DFT results

We ran r2SCAN+rVV10 on the reaction WF6 → WF5* + F* on OH-terminated amorphous Al₂O₃ (7.2 OH nm⁻²) (surface cell area 1.11 nm²) (remark: one patch of a glass that a learned potential made; other bonds change too; the saddle may be that of another motion; the slab has a lower form) and found that its dTS(W–O) of the bond formed in the reaction is 1.77 Å, its dTS(F–Al) of the bond formed in the reaction is 1.85 Å, its dTS(W–F) of the bond cleaved in the reaction is 3.06 Å and its lower bound on ν_imag of the transition state is 25 cm^-1.
We ran r2SCAN+rVV10 on the reaction O-WF5* + H2O2 → O-WF4(OOH)* + HF (co-reactant's ligand exchange; following O-H* + WF6 → O-WF5* + HF; the grafted W is bonded to one O of the surface) on α-cristobalite SiO₂(101) terminated by 4.9 non-geminal single silanol groups per nm² (1.63 nm² supercell) and found that its d(W–O) at the TS (bond formed) is 2.02 Å, its d(H–O) at the TS (bond formed) is 0.99 Å, its d(H–F) at the TS (bond formed) is 1.19 Å, its transition-state interatomic distance of the O–H bond broken in the reaction, smaller of two values is 1.14 Å, its TS bond length of the longer of the two O–H bonds that are cleaved is 1.78 Å and its d(W–F) at the TS (bond cleaved) is 2.16 Å.
We ran r2SCAN+rVV10 on the reaction WF6 → WF5* + F* (dissociative adsorption) on clean (10-10) facet of wurtzite-phase ZnO (1.34 nm² supercell) and found that its d(W–O) at the TS (bond formed) is 1.81 Å, its d(F–Zn) at the TS (bond formed) is 2.73 Å, its d(W–F) at the TS (bond cleaved) is 2.74 Å and its lower bound on ν_imag at the transition state is 96 cm^-1.
When the etch step *WO2 + *O → WO3(g) (the W is an adatom, and takes O from the terrace) on W(110) with 0.9×10¹⁴ O/cm² on its terrace (1.13 nm² supercell) is calculated with r2SCAN+rVV10, the W-O separation at the saddle point (bond formed in the reaction) is 2.97 Å, the length of the shortest of 3 scissile W-O bonds in the transition-state geometry is 1.97 Å, the W–O separation at the saddle point (longest of 3 bonds broken in the reaction) is 3.95 Å and the minimum possible magnitude of the TS imaginary frequency is 217 cm^-1.